First-principles data

According to r²SCAN on r²SCAN+rVV10 geometries, a free-standing (101) film of 6 cation layers cut from tetragonal (P42/nmc) HfO2 (indexed on a 3.6 × 3.6 × 5.2 Å cell, bare, doped with 2 Y for Hf and 1 O vacancy per 45 Å² cell, dopants in the outermost cation layer) (remark: the same calculation in r2SCAN+rVV10 missed its lab check; the doped film is only metastable; the doped film is only metastable with the dopants in the middle) has a segregation energy from the film's middle (negative if favorable) of -0.683 eV per Y.